Computed values

Task: estimate the r2SCAN+rVV10 on rescaled r2SCAN geometries result for one F atom captured by the O monovacancy in ruthenium dioxide [P4₂/mnm] (F coordinated by 3 Ru and 1 O) (remark: not checked against measurements; run without spin, though r2SCAN would give the crystal moments).
Answer: binding energy of interstitial fluorine to the vacancy excluding ZPE (positive for attraction) 6.40 eV and energy released when the vacancy captures an interstitial F atom (positive if exothermic, with r²SCAN zero-point correction) 6.41 eV

Task: estimate the PBEsol on rescaled r2SCAN geometries result for one F atom captured by the C monovacancy in dimolybdenum carbide [Pbcn] (F coordinated by 4 Mo and 2 C) (remark: not checked against measurements).
Answer: binding energy of interstitial fluorine to the vacancy excluding ZPE (positive for attraction) 0.78 eV and energy released when the vacancy captures an interstitial F atom (positive if exothermic, with r²SCAN zero-point correction) 0.74 eV

Q: What does r2SCAN+rVV10 on rescaled r2SCAN geometries give for one F atom captured by the Nb monovacancy in niobium nitride [P6̄m2] (F coordinated by 2 Nb and 4 N) (remark: not checked against measurements)?
A: The binding energy of interstitial fluorine to the vacancy excluding ZPE (positive for attraction) is 2.80 eV and the energy released when the vacancy captures an interstitial F atom (positive if exothermic, with r²SCAN zero-point correction) is 2.82 eV.